Calculated properties

Ru(0001), with a quarter layer of O in hcp hollows (2×2), surface Ru atom (bonded to 9 Ru, and to O of the adsorbate; 1.2 Å below the adsorbate-free surface's top heavy atom) beside intact adsorbed benzaldehyde, coverage 0.99 per nm²
functional: r2SCAN+rVV10
remark: a bond of the surface opens
minimum bond distance r<sub>min</sub>(Ru–Ru): 2.56 Å
largest bonded Ru–Ru distance: 2.73 Å
ruthenium–oxygen bond distance to the adsorbate: 2.03 Å